Computed values

At the HSE06 level, AgPd2Ca2(1 0 0) (space group #71) (film thickness 8.9 Å) shows a work function of 3.1 eV.
According to PBEsol, Zn4HgTe5 (space group #119) has a formation energy of -0.3 eV per atom.
According to PBEsol, the (100) surface of Fe2PtNi (space group I-4m2) (7.3 Å film) has a surface energy of 2.6 J/m².
According to PBEsol+DMFT, Fe4ScAs2(1 0 0) (space group #136) (film thickness 6.9 Å) has a largest lasting moment of a d shell in the paramagnet of 2.226 μB and a largest instantaneous moment of a d shell of 2.563 μB.
At the r2SCAN level, V7Cr (space group I4/mmm) shows a formation energy of 0.0 eV per atom.
At the HSE06 level, a Sb-on-Ge substitution (site 2 of 11) in Ge11Si5 (space group #8) (dopant: Sb, 9.09%) shows a computed widest gap near the Fermi level of 0.777 eV and a computed gap between filled and empty levels of 0.000 eV.
According to HSE06, CuRuCaSi2(1 0 0) (space group #119) (film thickness 8.0 Å) has a computed band gap of 0.0 eV.
At the SevenNet-l3i5 (machine-learned potential) level, 3R-silver indium oxide shows a shear modulus (Hill average) of 28.39 GPa, a Young's modulus (Hill average) of 78.47 GPa, an elastic constant C11 of 152.1 GPa, an elastic constant C12 of 71.03 GPa, an elastic constant C13 of 78.45 GPa and an elastic constant C33 of 275.3 GPa.